Task: estimate the GFN1-xTB (tight binding) result for a 2D slab of Mo3 S1 Se5 (remark: doubtful: the cell and its end members may not have kept one structure).
Answer: mixing enthalpy ΔH_mix with respect to MoSe2 and MoS2 in the same 2D structure -4.323 meV atom⁻¹